| Compound | Space group | System | Functional | Remark | Result |
|---|---|---|---|---|---|
| gas-phase formation of RhF3 and HCl from RhClF2 and HF by protonolysis | - | - | collision-limit rate theory on ωB97M-V//ωB97X-D3(BJ) | this method missed its lab check on rates; no saddle was found, and the real rate may be far lower | log10 of the upper-bound bimolecular rate constant in cm³/(molecule·s) at 100 °C (high-pressure limit) -20.4; log10 of the upper-bound bimolecular rate constant in cm³/(molecule·s) at 200 °C (high-pressure limit) -18.0; log10 of the upper-bound bimolecular rate constant in cm³/(molecule·s) at 300 °C (high-pressure limit) -16.4; log10 of the upper-bound bimolecular rate constant in cm³/(molecule·s) at 400 °C (high-pressure limit) -15.3 |
| an N vacancy near the interface of pseudomorphic Al0.25Ga0.75N on GaN(0001) | - | 1.0 Å into the Al0.25Ga0.75N from interface 1, the Ga face, (0001), of GaN against Al0.25Ga0.75N, total charge +1, reaction: the N vacancy + H2 → 2 H on its cations | HSE06 + transition-state theory with a kT/h prefactor | one path at one site in one model; not checked against measurements | log10 of the ZPE-corrected reverse rate constant in s⁻¹ at 125 °C -11.2; log10 of the ZPE-corrected reverse rate constant in s⁻¹ at 400 °C -1.1 |
| amorphous Ga-Zn oxide (Ga:Zn = 1:1) | - | Zn atom (bonded to 4 O at 1.88 to 2.05 Å), defect-free, quenched sample 3 | LAK on r2SCAN geometries | such values missed their lab check; a learned potential made the glass | ⁶⁷Zn NMR quadrupolar coupling parameter C_Q 16.6 MHz |
| interstitial F in the coincidence interface of NiSi2(111), terminated by Si, with TiN(111), terminated by N | - | one solute atom per 0.88 nm², matched at 7:12 surface cells, rotated by 10.9°, TiN strained by -2.8% and -2.8% | r2SCAN meta-GGA | this method missed its lab check; an idealized interface, with no sites tried inside the TiN; the fracture surfaces are metastable; the conductor would break within itself first | Rice-Wang change in work of separation per solute atom, solute on the NiSi2 fracture surface (negative if embrittling) -2.24 eV; areal change in work of separation caused by the solute (negative if embrittling), solute on the NiSi2 fracture surface -0.41 J m-2 |
| lone lead adatom on suspended monolayer 1H-MoSe2 with one oxygen dopant replacing an Se atom of the upper face | - | - | rev-vdW-DF2 on r2SCAN+rVV10 geometries | not checked against measurements; assumes that the spin changes freely | out-of-plane diffusion barrier across the sheet from the top side, from the landing site 5.12 eV; Ea for penetration of the sheet from below, from the landing site 4.74 eV |
| zircon-type hafnium silicate | - | N substitutional on O (N_{O}), net spin 0 μB at charge +5 and 1 μB at charge +4, in a metastable form at charge +4 | r2SCAN meta-GGA | it has rearranged away from the named sites; the same atoms are lower as another defect; a lower electronic state was found; an unsure charge correction; such values missed their lab check | reorganization energy in charge state +5, from the optimized geometry of charge state +4 3.07 eV |
| NiN* dissociation to Ni* and N* on the Al-terminated Ni2Al3(10-11) surface | - | - | optB88-vdW//rev-vdW-DF2 | this method puts whole depositions too far uphill | reaction energy at infinite separation of the adsorbed species -1.73 eV |
| W_Si at the coincidence-site interface between C54 TiSi2(001) and Ru(0001) | - | one solute atom per 0.79 nm², matched at 1:3 surface cells, rotated by 29.9°, Ru strained by 2% and 1.4%, with a the shortest axis and c the longest | r2SCAN meta-GGA | not checked against measurements; an idealized interface, with no sites tried inside the Ru; the conductor would break within itself first | bulk-to-free-surface segregation energy of a substitutional solute, bulk TiSi2 to TiSi2 fracture surface (negative ⇒ segregation favoured) -1.49 eV |
| amorphous ternary oxide containing indium and gallium in a mole ratio of 1 to 2 | - | O atom (of a hydroxyl; neighbours Ga at 2.10 Å (which has 5 O), In at 2.18 Å (5 O), In at 2.32 Å (6 O); H at 0.976 Å; 0.98 Å from the defect) at interstitial H (charge -1; as a hydroxyl; nearest metals Ga at 2.5 Å, Ga at 2.6 Å, In at 2.6 Å, Ga at 2.8 Å and In at 2.8 Å) | r2SCAN meta-GGA | not checked against measurements; a learned potential made the glass; metals trap two of the electrons, and in HSE06 such forms are almost never as stable as charge +1; includes a lasting rearrangement of the glass; without the cell's charged background, about 0.2 eV higher per unit of positive charge; with the core hole its sign may differ | O 1s XPS binding energy shift (initial-state approximation) referenced to the mean of all O sites in the defect-free film 1.14 eV; initial-state O 1s core-level shift (CLS) from the same atom's binding energy in the pristine structure 1.21 eV |
| initially clean Al(110) surface with F at a coverage of 2.2 × 10¹⁴ cm⁻² | - | recoil ejection of AlF from the surface, kick along the outward normal to the group AlF as a whole, which has 7 Al-Al bonds to the surface and whose Al lies 1.67 Å below the highest atom, 0.90 nm² cell at 0 K | r2SCAN meta-GGA | - | average Al-Al bond length to the surface before the kick 2.84 Å; d_Al–F (intragroup, before kick) 1.67 Å; Q_Bader(group) before recoil 0.01 e; net atomic charge from Bader analysis of the Al atom about to be kicked 0.89 e; average QTAIM charge of the Al atoms directly bonded to it before the impulse 0.03 e |
| bare rutile TiO2(110) | - | ordered monolayer of the sulfonic acid C10H5F17O3S (R-SO3H → RSO3* + H*, R = 1H,1H,2H,2H-perfluorodecyl, H* on a surface anion) | BEEF-vdW on rev-vdW-DF2 geometries | not checked against measurements; sensitive to the slab's thickness; a small difference, which magnifies errors | ΔE per added molecule (2.09 → 2.61 molecules/nm², ΔE < 0 favorable) -2.3 eV; ΔE per added molecule (2.61 → 3.49 molecules/nm², ΔE < 0 favorable) -1.1 eV |
| β-Si3N4 | P63/m | interstitial Ir, charge +2, spin 1/2, about Ci symmetry, nucleus: Ir with 6 N at 2.26 to 2.54 Å, part of the defect and with the most spin | HSE06 hybrid DFT | transition-metal guests' couplings missed their lab check; much of the isotropic part may be the PAW potential's error; the PAW potential made test molecules' isotropic parts too large; the orbital term is left out, and may be large; the isotropic part lacks core polarization; in a test radical the isotropic part was over 25% off the all-electron value | ¹⁹³Ir isotropic hyperfine coupling constant A_iso 12.8 MHz |
| the reaction TaCp(NH)(CO)2* → TaCp(CO)2* + NH* on N-terminated ε-TaN(10-11) | - | - | RPBE//rev-vdW-DF2 | this method puts whole depositions too far uphill; a pose with a barely broken bond is lower | reaction energy at infinite separation of the adsorbed species -0.48 eV |
| free-standing (001) slab of polar orthorhombic (Pca21) Hf0.5Zr0.5O2 with 4 cation layers | - | polar axis c, Hf and Zr in alternate planes, 1×2 cell, with 1 × (O²⁻ added on the positive face and O²⁻ taken off on the negative face) per 53 Å² cell | one-shot HSE06 on r2SCAN+rVV10 orbitals and geometries | not checked against measurements; it may have no barrier to the lower form; rough, as the bare film leaves this phase; only metastable | reaction energy ΔEr for placing charges on the bare slab's two surfaces (per pair, exothermic if negative) 2.862 eV |
| monoclinic hafnium oxide | - | complex formed by an Y substitutional on Hf and an O-site vacancy (Y_{Hf}–V_{O}), charge +1, on the O site with 3 Hf at 2.04 to 2.14 Å, atom: Y with 6 O at 2.15 to 2.30 Å, part of the defect | r2SCAN meta-GGA | - | ground-state partial charge on yttrium from Bader analysis 2.21 e |
| Zn at the Σ5 (210)[001] symmetric tilt boundary in body-centred cubic W | - | 1.11 solute atoms per nm² | RPBE | the same calculation in r2SCAN missed its lab check | ΔE_seg of the lowest-energy segregation site vs. the most stable bulk W site (negative = favourable) -1.08 eV |
| cubic La2O3 | Ia-3 | Pt on La's site, on the 24d site with 6 O neighbours at a mean 2.45 Å | HSE06 hybrid DFT | spin-orbit coupling matters here, and is left out; less sure for a partly filled d or f shell; r2SCAN misplaces the host's 4f levels; a charge may not be stable; the host's gap may be too narrow | ε(1+/0) − Ev 1.69 eV; Ec − ε(1+/0) 3.25 eV; ε(0/1-) − Ev 1.89 eV; Ec − ε(0/1-) 3.05 eV |
| reaction Rh(cod)(Cp)* → Rh(cod)* + (Cp)* on Rh(111) precovered with 5.7 NH per nm² | - | 1.57 nm² cell, cod: 1,5-cyclooctadiene | harmonic transition-state theory on r2SCAN+rVV10//rev-vdW-DF2 | the same calculation in rev-vdW-DF2 missed its lab check on clean surfaces' barriers; the barrier may be too high, as the path starts above the reactants' lowest state; a lower path may have been missed; the slab's lower magnetic state isn't used; may be too fast, as any rise to the separated fragments isn't counted | log10 k_fwd (s⁻¹) at 200 °C -11.6; log10 k_fwd (s⁻¹) at 300 °C -7.3; log10 k_fwd (s⁻¹) at 400 °C -4.3; log10 of the unblocked reaction probability per gas-surface encounter at 300 °C (no blocking by the layer) -14.5 |
| dissociation of adsorbed Al(iPr-amd)(C2H5) into adsorbed Al(C2H5) and adsorbed iPr-amd on Al-terminated NiAl(100) | - | iPr-amd: N,N'-diisopropylacetamidinate | optB88-vdW//rev-vdW-DF2 | this method puts whole depositions too far uphill | reaction energy at infinite separation of the adsorbed species -0.40 eV |
| silicon | - | complex formed by a Bi substitutional and a C interstitial (Bi_{Si}–C_{i}), net spin 0 μB at charge +1 and 1 μB at charge 0, in a metastable form at charge 0 | HSE06 hybrid DFT | such barriers missed their lab check, and real ones can be far lower | Marcus-theory energy barrier to hole capture, initial charge 0 0.56 eV |
| gaseous InEtCl2 | - | name: dichloro(ethyl)indium | binary-encounter-Bethe (BEB) theory on G0W0 levels//ωB97X-D3(BJ) | this method missed its lab check | maximum total ionisation cross section by electron impact 16.9 Å² |
| gaseous Cu(OH)(dmap) | - | name: (1-dimethylamino-2-propoxo)(hydroxo)copper | G0W0@ωB97X-D3(BJ)//ωB97X-D3(BJ) | not checked against measurements | BE of occupied level 25 (levels counted from the highest, degeneracies grouped) 14.0 eV; BE of occupied level 26 (levels counted from the highest, degeneracies grouped) 14.1 eV; BE of occupied level 27 (levels counted from the highest, degeneracies grouped) 14.5 eV; BE of occupied level 28 (levels counted from the highest, degeneracies grouped) 14.5 eV; BE of occupied level 29 (levels counted from the highest, degeneracies grouped) 14.8 eV; BE of occupied level 30 (levels counted from the highest, degeneracies grouped) 14.9 eV |
| non-crystalline In–Ga–Zn oxide with [In]:[Ga]:[Zn] = 3:1:1 | - | In atom (neighbours O at 2.08, 2.15, 2.16, 2.23 and 2.30 Å; H at 1.97 Å; nearest metal Ga at 3.06 Å; 1.97 Å from the defect) at an O vacancy holding one H (charge +1; as H on metal; the missing O was bonded to 3 In; nearest metals In at 2.0 Å, In at 2.1 Å, In at 2.3 Å, Zn at 2.8 Å and Ga at 3.3 Å) | r2SCAN ΔSCF | not checked against measurements; a learned potential made the glass; includes a lasting rearrangement of the glass; without the cell's charged background, about 0.2 eV higher per unit of positive charge | ΔBE(In 3d) relative to the In mean in the defect-free film -0.04 eV |
| amorphous ternary oxide containing gallium and zinc in a mole ratio of 2 to 1 | - | O atom (bonded to 2 Ga; 2.21 Å from the defect) at an O vacancy (charge +2; the missing O was bonded to 2 Ga and 1 Zn; nearest metals Zn at 2.2 Å, Ga at 2.7 Å, Ga at 3.3 Å, Ga at 3.5 Å and Zn at 3.5 Å) | r2SCAN meta-GGA | not checked against measurements; a learned potential made the glass; without the cell's charged background, about 0.2 eV higher per unit of positive charge; with the core hole its sign may differ | O 1s XPS binding energy shift (initial-state approximation) referenced to the mean of all O sites in the defect-free film -0.72 eV; initial-state O 1s core-level shift (CLS) from the same atom's binding energy in the pristine structure -0.06 eV |